PET-OMat-S (machine-learned potential) run on In4NAs3 (P-4m2), neutral N interstitial, 32-atom cell, from the pure elements finished: formation energy = 0.54 eV
PET-OMat-S (machine-learned potential) run on tetragonal ordered CdS0.75Se0.25 (P-4m2), neutral missing S atom (site 2 of 2), 32 atoms per supercell, pure elements as reference finished: formation energy = 2.69 eV
r2SCAN run on triclinic Cd3Hg3S5Se (P1), neutral native S interstitial, 36 atoms per supercell, pure elements as reference finished: formation energy = 1.41 eV
r2SCAN run on tetragonal ordered Sc0.625Al0.375N (P4mm), neutral missing Sc atom (site 1 of 4), 32 atoms per supercell, pure elements as reference finished: formation energy = 9.82 eV